Calculated properties

* breathing pyrochlore CuInCr4Se8: r²SCAN E_f -0.79 eV per atom